## polar orthorhombic (Pca21) Hf0.5Zr0.5O2 with Y on 12.5% of the cation sites and W on 6.25% of the cation sites, stress-free, one quasi-random Hf13Zr13Y4W2O64 cell, uniform polarization reversal with oxygen crossing the cation planes, through Pbcm
r²SCAN+rVV10 results
volume per cation site (at the transition state): 33.19 Å³
computed band gap (at the transition state): 2.5 eV

## Sr-doped polar orthorhombic (Pca2_1) HfO2 with Sr on 3.12% of cation sites, compensating vacancies on 1.56% and uncompensated vacancies on 1.56% of the O sites, stress-free, one quasi-random Hf31SrO62 cell, lowest unconstrained path found for polarization reversal in 32 formula units
r²SCAN+rVV10 results
volume per cation site (at the transition state): 32.99 Å³
computed band gap (at the transition state): 2.0 eV

## wurtzite-type AlN with magnesium substituted on 16.7% and hafnium on 16.7% of the cation sites, (0001) film at +1% biaxial strain, one quasi-random Al32Mg8Hf8N48 cell, lowest unconstrained path found for polarization reversal in 48 formula units
r²SCAN+rVV10 results
volume per cation site (at the transition state): 23.04 Å³
c/a ratio (at the transition state): 1.525
computed band gap (at the transition state): 2.5 eV

## polar Pca2₁ phase of HfO2 with 6.25 cat.% Sc and compensating vacancies on 1.56% of O sites, (111) film at +2% biaxial strain, one quasi-random Hf30Sc2O63 cell, uniform polarization reversal with the polar and spacer layers swapping roles
r²SCAN+rVV10 results
remark: another path to the same state is lower
volume per cation site (at the transition state): 35.25 Å³
computed band gap (at the transition state): 4.2 eV